Calculated properties

optB88-vdW//rev-vdW-DF2 gives the reaction cyclo[C(CH2CH3)(SiH3)CHCHCHCH]* → (EtCp)* + SiH3* on Si-terminated NiSi2(111) (remark: not checked against measurements) a reaction energy (each species adsorbed separately) of -0.85 eV.
r2SCAN+rVV10 predicts that polar orthorhombic (Pca21) Hf0.25Zr0.75O2 with uncompensated vacancies on 1.56% of the O sites (stress-free, one quasi-random Zr24Hf8O63 cell) (remark: not checked against measurements) has a lattice constant a of 5.260 Å, a lattice constant b of 5.051 Å and a lattice constant c of 5.064 Å.
optB88-vdW//r2SCAN+rVV10 gives the reaction [C4H12NSi]* + Mo(cht)(CO)3 → [C4H12NSi]Mo(cht)(CO)2* + CO (Mo(cht)(CO)3 = tricarbonyl(cycloheptatriene)molybdenum) at a full inhibitor layer of bis(dimethylamino)dimethylsilane (bound by SiMe2(NMe2)2 + H* → SiC4H12N* + C2H7N; 1.8 per nm²), less one molecule per cell, on amorphous Al2O3 with 7.2 OH/nm² (surface cell area 1.11 nm²) (remark: not checked against measurements; one patch of a glass that a learned potential made; the slab has a lower form) a reaction energy (from the separated reactants to the separated products) of 0.52 eV.
r2SCAN on HSE06 geometries gives Ga on Si's site next to In on Si's site in diamond cubic Si (space group Fd-3m) (charge -1, spin 1/2, about C3v symmetry) a net spin on all the Ga atoms of 0.27 electrons, a net spin on all the In atoms of 0.21 electrons and a net spin on all the Si atoms of 0.52 electrons.
HSE06-D3(BJ)//r2SCAN+rVV10 predicts that the reaction N-H* + ZrCp(NMe2)3 → N-Zr(C5H5)(NMe2)2* + HNMe2 (first ligand exchange) on AlN(10-10) with NH2 on every surface Al and H on every surface N, one per atom (0.93 nm² supercell) (remark: r2SCAN+rVV10 missed its lab check on barriers; includes a rearrangement after desorption) has an overall barrier (largest rise from any state to a later one, desorption included) of 0.96 eV.
r2SCAN+rVV10//rev-vdW-DF2 predicts that the reaction chain-C6* → CCCCC* + C* on Co/Si-terminated CoSi(100) (chain-C6: a chain of bare carbon atoms) (remark: the same calculation in rev-vdW-DF2 missed its lab check; the barrier may be far too high, as the path may not begin at the reactant's lowest pose; the slab's lower magnetic state isn't used) has an activation barrier from the adsorbed reactant of 1.44 eV.
r2SCAN + Boltzmann transport with a constant mean free path predicts that orthorhombic TlNa (space group Cmcm) (r2SCAN-relaxed structure, c < b < a) (remark: not checked against measurements) has a transverse orbital magnetoresistance Δρ/ρ (averaged over three axes, with field times mean free path at 100 T nm) of 4.5 %, a transverse orbital magnetoresistance Δρ/ρ (averaged over three axes, with field times mean free path at 1000 T nm) of 87 %, a longitudinal orbital magnetoresistance Δρ/ρ (averaged over three axes, with field times mean free path at 100 T nm) of 2.1 % and a longitudinal orbital magnetoresistance Δρ/ρ (averaged over three axes, with field times mean free path at 1000 T nm) of 26 %.
r2SCAN+rVV10 gives a free-standing (001) film of 6 cation layers cut from tetragonal (P42/nmc) HfO2 (indexed on a 3.6 × 3.6 × 5.2 Å cell, bare) (remark: not checked against measurements) a mean bond length in cation layer 1 (counted from the surface, mean of both faces) of 2.039 Å, a mean bond length in cation layer 2 (counted from the surface, mean of both faces) of 2.101 Å and a mean bond length in cation layer 3 (counted from the surface, mean of both faces) of 2.123 Å.